According to r²SCAN, the (001) facet of Ni$_8$In$_3$GaN$_2$ (P2$_1$/m) has an adsorption energy of intact CO$_2$ (r²SCAN) of -0.15 eV.